O vacancy with 2 H atoms added near the interface between SiO2 and the polar faces of GaN, 2.5 Å into amorphous SiO2 from interface 1 (Ga face, (0001), of GaN)
functional: HSE
remark: one site in one model; the defect moves or rebonds away from this site; not checked against measurements
E_pass (vs. H2 molecules, EF at GaN midgap, exothermic if negative): -1.18 eV

(0001) surface of β-Si3N4 bearing 6.0 NH2 and 6.0 NH per square nanometer, band of the bend of NH bonded to two Si (mixed with the wag of CH2 bonded to C and Si; one mode per cell) at the reacting site after the step N-H* + Si(nPr)(OMe)3 → N-Si(nPr)(OMe)2* + MeOH, 1.5 nm² surface cell
functional: GGA-PBEsol
remark: not checked against measurements; the product may have lower forms; rough, from few k-points
total in-plane IR intensity per cell (both components added): 41 km/mol

surface reaction CH3CH2OH_ads → CH3CHOH_ads + H_ads on Mo(110) with 10.7 × 10¹⁴ cm⁻² of preadsorbed O, supercell area of 1.12 nm²
functional: harmonic transition-state theory on rev-vdW-DF2
remark: this method missed its lab check on clean surfaces' barriers; the layer has a lower arrangement that the search missed; any barrier to entering the layer is left out
log10 γ (reaction probability per gas-phase collision with the surface, no blocking by the layer, 300 °C): -4.6

PtAl (space group P213, #198), freestanding 0.73-nm-thick (100)-oriented thin film, 6-atomic-layer slab, both surfaces Al/Pt-terminated and cut 0.92 Å above the next Al/Pt layer, ordered F adlayer on the top surface at 4.2 atoms/nm²
functional: r²SCAN
DOS at EF per conductor atom: 0.244 states/(eV atom)